Computed values

compound & case & functional & remark & VBM relative to wurtzite, aligned at the anions [eV] & ΔCBM vs. wurtzite, anion alignment [eV] \\
\hline
GaN in the flat-layer P6_3/mmc-type hexagonal structure (planarity imposed), with Ca on 33.3% and Nb on 16.7% of cation sites & stress-free, one quasi-random Ga24Ca16Nb8N48 cell & HSE06 on r2SCAN+rVV10 geometries & not checked against measurements & -0.37 & -0.35 \\
layered hexagonal (held flat) ZnO with Li on 16.7% of the cation sites and Y on 16.7% of the cation sites & stress-free, one quasi-random Zn32Li8Y8O48 cell & HSE06 on r2SCAN+rVV10 geometries & not checked against measurements & 0.25 & 0.02 \\
cubic rocksalt (B1) GaN with zinc and germanium substituting 4.17% and 4.17% of the cations, respectively & stress-free, one quasi-random Ga44Zn2Ge2N48 cell & HSE06 on r2SCAN+rVV10 geometries & not checked against measurements & 0.17 & -1.28 \\
zinc blende ZnS with Ca on 16.7% of the cation sites & stress-free, one quasi-random Zn40Ca8S48 cell & HSE06 on r2SCAN+rVV10 geometries & not checked against measurements & -0.02 & -0.04 \\
layered hexagonal Al$_{0.75}$Sc$_{0.25}$N (flatness imposed) with an As content of 4.17% on the anion sublattice & stress-free, one quasi-random Al36Sc12N46As2 cell & HSE06 on r2SCAN+rVV10 geometries & not checked against measurements & 1.01 & -0.16 \\
layered hexagonal (held flat) AlN with In on 4.17% of the cation sites and Y on 4.17% of the cation sites & stress-free, one quasi-random Al44In2Y2N48 cell & HSE06 on r2SCAN+rVV10 geometries & not checked against measurements & 1.13 & 0.24 \\
rock salt AlN with Dy on 25% of the cation sites & stress-free, one quasi-random Al36Dy12N48 cell & HSE06 on r2SCAN+rVV10 geometries & not checked against measurements; 4f levels left out & 0.58 & -0.50 \\
rs-AlN doped with 8.33 cation% Ti and 8.33 anion% C & stress-free, one quasi-random Al44Ti4C4N44 cell & HSE06 on r2SCAN+rVV10 geometries & not checked against measurements & 0.66 & -0.91 \\